Crystal	Space group	System	Method	Remark	Result
MgLuYAl	F-43m	-	PET-OMat-S (machine-learned potential)	-	longitudinal wave velocity of the polycrystalline aggregate 4.277 km s⁻¹; shear sound speed (polycrystalline) 2.502 km s⁻¹; Debye temperature from elastic constants 286.0 K
TiTaAlC	P-3m1	Zn_Al center, 1 out of 8	DFT (PBEsol)	-	electronic DOS in a window of about ±0.4 eV centered on the Fermi energy 0.338 states/eV per atom
ordered Cd0.5Zn0.5O (0 1 0)	Pmc2_1	6.0 Å thick	DFT (PBEsol)	-	calculated lowest direct bandgap 1.063 eV
ordered Hf0.5Zr0.5S2	P-1	-	PET-OMat-S+D3(BJ) (machine-learned potential)	-	isotropic shear modulus μ (Hill approximation) 28.22 GPa; Hill-averaged Young's modulus 69.13 GPa; Voigt-Reuss-Hill Poisson ratio ν_VRH 0.225
chalcopyrite magnesium silicon arsenide (1 1 0)	-	4.2 Å thick	HSEsol	-	conduction band minimum below the vacuum level 4.07 eV
YNiAl	P31m	Cu_Ni center (9-fold site), 1 out of 9	DFT (PBEsol)	-	electronic DOS in a window of about ±0.4 eV centered on the Fermi energy 0.709 states/eV per atom
ZrMoN2	P-6m2	v_N⁰ center, 36-atom supercell, referenced to the pure elements	DFT (PBE)	doubtful: it includes the strain energy of another functional's geometry	formation energy E_f 3.09 eV
defect chalcopyrite cadmium aluminum selenide	I-4	Bi_Cd center, 1 out of 5	r2SCAN meta-GGA	-	lattice constant a 5.983 Å; lattice parameter c 10.47 Å; avg. dopant–NN distance (4 neighbors) 2.888 Å; change in cell volume per atom 2.784 %